PET-MAD-S 1.6+D3(BJ) (machine-learned potential) gives monoclinic W2HfS5Te [Cm] (remark: without LO-TO splitting) a highest Γ-point phonon frequency of 408 1/cm.

HSE06 gives TiNb2Pt4Al [R-3m] (remark: without LO-TO splitting) a highest Γ-point phonon frequency of 458 1/cm.

SevenNet-l3i5 (machine-learned potential) predicts that KZnN3O6 [R3] (remark: without LO-TO splitting) has a highest Γ-point phonon frequency of 1416 1/cm.

SevenNet-0 (machine-learned potential) gives Hg3ZnS2Te2 [P3m1] (remark: without LO-TO splitting) a highest Γ-point phonon frequency of 251 1/cm.

PBEsol predicts that orthorhombic K2TlAs [Amm2] (remark: without LO-TO splitting) has a highest Γ-point phonon frequency of 159 1/cm.

EAM (force field) gives orthorhombic PtNi2Cu3 [Amm2] (remark: without LO-TO splitting) a highest Γ-point phonon frequency of 284 1/cm.

PET-OMat-S (machine-learned potential) gives monoclinic Mn3Co2Pt3Ni4 [P2/m] (remark: without LO-TO splitting) a highest Γ-point phonon frequency of 259 1/cm.

PET-OMat-S (machine-learned potential) gives monoclinic Zr2CoSb [P21/m] (remark: without LO-TO splitting) a highest Γ-point phonon frequency of 217 1/cm.